First-principles data

Within r2SCAN with HSE06 band edges, the Ru interstitial in ZnSe (remark: a lower state may be missing; such peaks were too low in GaN) is found to have an emission maximum assuming radiative hole capture by a center of charge 0 of 1.07 eV. Within r2SCAN with HSE06 band edges, interstitial Fe in ZrO2 (space group P42/nmc) (remark: a lower state may be missing; such peaks were too low in GaN) is found to have a luminescence peak if a centre of charge +3 captures an electron radiatively of 2.15 eV. Within r2SCAN with HSE06 band edges, C substituting for O in cubic SrTiO3 (space group Pm-3m, cubic) (remark: such peaks were too low in GaN) is found to have an emission maximum assuming radiative hole capture by a center of charge -2 of 1.56 eV. P substituting for Ti in rutile TiO2 was studied in r2SCAN with HSE06 band edges + a polaron self-interaction correction (remark: such peaks were too low in GaN; this method missed its lab check on levels), where its emission maximum assuming radiative hole capture by a center of charge 0 equals 2.40 eV.